Computed values

compound  symmetry  functional  remark  top optical phonon [cm⁻¹]
cubic NaCaIrH6  F-43m, #216  r²SCAN  without LO-TO splitting  2093